Simulation summary

- monoclinic ZrO2 [P21/c], N on O's site next to Nb on Zr's site, charge +1, spin 1/2, on the O site with 3 Zr at a mean 2.09 Å, about C1 symmetry: r2SCAN on HSE06 geometries (remark: this charge is never the stable one) total net spin on nitrogen atoms 0.82 electrons, total net spin on niobium atoms -0.02 electrons, total net spin on oxygen atoms 0.22 electrons, total net spin on zirconium atoms -0.01 electrons
- zircon (ZrSiO$_4$), (N$_\text{O}$ + V$_\text{O}$) complex, charge 0, spin 1/2, about Cs symmetry: PBEsol on HSE06 geometries (remark: this charge is never the stable one) total net spin on nitrogen atoms 0.11 electrons, total net spin on oxygen atoms 0.25 electrons, total net spin on silicon atoms 0.42 electrons, total net spin on zirconium atoms 0.22 electrons
- C-type Y$_2$O$_3$, (N$_\text{O}$ + Si$_\text{Y}$) complex, charge -1, spin 1/2, on the Y site with 6 O at a mean 2.28 Å, about C1 symmetry: r2SCAN on HSE06 geometries (remark: this charge is never the stable one) total net spin on nitrogen atoms 0.00 electrons, total net spin on oxygen atoms 0.38 electrons, total net spin on silicon atoms 0.01 electrons, total net spin on yttrium atoms 0.61 electrons
- β-Si$_3$N$_4$, Nb$_\text{Si}$, charge -1, spin 1, about Cs symmetry: HSE06 hybrid DFT total net spin on nitrogen atoms 0.42 electrons, total net spin on niobium atoms 1.38 electrons, total net spin on silicon atoms 0.20 electrons